When Sr2Ir2O7 (No. 227) is calculated with DFT (r2SCAN), the total magnetic moment per atom is 0.09 μ_B/atom.

When LaRhPdSnSb (No. 129) is calculated with DFT (r2SCAN), the EFG tensor eigenvalue V_zz for La is 3.86 ×10²¹ V/m², the asymmetry parameter of the electric field gradient at La is 0.00, the modulus of the lanthanum nuclear quadrupole coupling e²Qq/h is 19.2 MHz, the frequency of the uppermost La NQR line is 4.12 MHz, the EFG tensor eigenvalue V_zz for Rh is -0.50 ×10²¹ V/m² and the asymmetry parameter of the electric field gradient at Rh is 0.00.